tetragonal Ni₄Zn₃ (I4/mmm, No. 139) was studied in PET-OMat-S (machine-learned potential), where its arithmetic mean of the Voigt and Reuss shear moduli equals 49.22 GPa, its E_VRH equals 132.0 GPa, its c11 equals 214.8 GPa, its c12 equals 77.89 GPa, its c13 equals 125.3 GPa and its c33 equals 158.9 GPa.
orthorhombic MgFePd₆ (Cmcm, No. 63) was studied in PET-OMat-S (machine-learned potential), where its arithmetic mean of the Voigt and Reuss shear moduli equals 47.81 GPa, its E_VRH equals 126.1 GPa, its ω_max(Γ) of the simulation cell equals 262.9 cm^-1, its energy difference ΔE with respect to the I4mm ordered configuration equals 8.131 meV per atom, its Poisson's ratio νH in the Hill approximation equals 0.319 and its longitudinal wave velocity of the polycrystalline aggregate equals 4.264 km/s.
Within MACE-MPA-0 (machine-learned potential), rhombohedral Nb₂Mn₃Co (R3̄m, No. 166) is found to have an arithmetic mean of the Voigt and Reuss shear moduli of 61.21 GPa, an E_VRH of 163.5 GPa, a c11 of 256.0 GPa, a c12 of 147.1 GPa, a c13 of 111.2 GPa and a c33 of 247.4 GPa.
tetragonal BaPbTa₂O₆ (P4/mmm, No. 123) was studied in MACE-MPA-0 (machine-learned potential), where its arithmetic mean of the Voigt and Reuss shear moduli equals 66.74 GPa, its E_VRH equals 177.2 GPa, its c11 equals 295.9 GPa, its c12 equals 109.9 GPa, its c13 equals 108.3 GPa and its c33 equals 292.7 GPa.